Calculated properties

With HSE, we obtain for Ge on Al's site next to Sc on Al's site in wurtzite AlN [P63mc] (charge 0, spin 1/2, about C1 symmetry, nucleus: N with 3 Al at 1.88 to 1.92 Å and 1 Ge at 1.93 Å, 1.93 Å from the atom with the most spin) (remark: this charge is never the stable one) a smallest-magnitude principal value of the ¹⁴N hyperfine tensor of 47.1 MHz, a ¹⁴N principal hyperfine coupling constant (middle by magnitude) of 47.3 MHz, a largest-magnitude principal value of the ¹⁴N hyperfine tensor of 61.0 MHz and a core polarisation term of the ¹⁴N isotropic HFCC of -3.72 MHz.